Computed values

Crystal  Symmetry  Case  Method  Mass per unit volume [g/cm^3]  Cohesive energy Ec [eV per atom]
GaNbO3  P21  NSP calculation  r2SCAN  5.37  5.92